Simulation summary

Within r²SCAN+rVV10, a surface Si atom (bonded to 3 O, and to C of the adsorbate; 1.4 Å below the adsorbate-free surface's top heavy atom) beside reacted GaMe3 (split into C2H6Ga (on O) and CH3 (on Si)) on dehydrated amorphous SiO₂ surface exposing strained silicon atoms and bearing 1.4 free OH groups per square nanometer (surface coverage 0.69 nm⁻²) (remark: one small patch, and a learned potential made the glass; the surface is metastable, as it has a lower form; other products may be lower) is found to have a d_min(Si–O) of 1.62 angstrom, a longest Si-O bond distance of 1.65 angstrom and a substrate–adsorbate bond distance d(Si–C) of 1.84 angstrom.